Simulation summary

## hexagonal GeSiCSn [P6_3mc], neutral Sn-on-Si antisite defect (Sn_Si), 32-atom host supercell, chemical potentials taken from the elemental phases
PBEsol results
formation energy E_f: 1.38 eV

## NbW3Mo3 [R3m], neutral Mo vacancy (next to 3 Mo, 3 Nb and 2 W), 28-atom cell, from the pure elements
PBEsol results
formation energy E_f: 3.68 eV

## rhombohedral AuCuSn2 [R3], neutral vacancy on the Cu sublattice (V_Cu) (site 1 of 3), 24-atom host supercell, chemical potentials taken from the elemental phases
PET-MAD-S 1.6 (machine-learned potential) results
formation energy E_f: 0.26 eV

## IrAgCuAl9 [P4mm], neutral C interstitial, 24-atom cell, from the pure elements
PBE results
remark: doubtful: it includes the strain energy of another functional's geometry
formation energy E_f: 1.06 eV

## orthorhombic antimony selenide bromide [Pnma], neutral Br-on-Se antisite defect (Br_Se), 24-atom host supercell, chemical potentials taken from the elemental phases
PET-OMat-S+D3(BJ) (machine-learned potential) results
formation energy E_f: 0.03 eV

## monoclinic ScTaS6 [Pm], neutral vacancy on the S sublattice (V_S) (site 6 of 6), 32-atom host supercell, chemical potentials taken from the elemental phases
LDA results
remark: doubtful: it includes the strain energy of another functional's geometry
formation energy E_f: 3.82 eV

## trigonal MgZn5Se3Te3 [P3m1], neutral Mg-on-Te antisite defect (Mg_Te) (next to 3 Mg and 1 Zn), 36-atom host supercell, chemical potentials taken from the elemental phases
PBEsol results
formation energy E_f: 3.63 eV

## diamond cubic elemental silicon, neutral O interstitial (O_i), 32-atom host supercell, chemical potentials taken from the elemental phases
SevenNet-l3i5 (machine-learned potential) results
formation energy E_f: -1.87 eV